DFT results

PBEsol run on tetragonal C2 Hf2 N3 Zr3 [#139] finished: E_form = -1.6 eV atom⁻¹
r²SCAN+rVV10 run on trirutile lithium hexafluorogermanate finished: E_form = -3.0 eV atom⁻¹